{"formula": "additional O atom in a-Ta₂N", "case": "in one simulation cell, at the highest saddle point of the most favorable long-range diffusion path, 1.98, 1.99 and 2.20 Å from neighboring Ta atoms, excluding zero-point energy", "xc": "r2SCAN", "remark": "not checked against measurements; for H in metallic glasses such barriers are mostly above the measured ones; a learned potential made the glass", "activation energy of permeability (per atom, from triplet-state O₂ gas) [eV]": -2.29}
{"formula": "additional O atom in a-Ta₄N", "case": "in one cell, at the highest saddle of the easiest endless path, with nearby atoms Ta 2.02, Ta 2.06, Ta 2.17, N 2.32, Ta 2.40 Å away, without zero-point energy", "xc": "RPBE on rescaled r2SCAN geometries", "remark": "not checked against measurements; for H in metallic glasses such barriers are mostly above the measured ones; a learned potential made the glass", "activation energy of permeability (per atom, from triplet-state O₂ gas) [eV]": -1.81, "Ea for diffusion [eV]": 1.76}